Calculated properties

compound	space group	system	theory	result
Ba4TiRu3O12	R-3m	(01-12) surface, ending in BaO over BaO, from the bulk band edges	HSE06 hybrid DFT	CBM depth below vacuum 1.53 eV
Sr2RuIrO6(11-20) surface	R-3	outermost layer 2 O, subsurface O	r2SCAN meta-GGA	specific surface energy 1.23 J m-2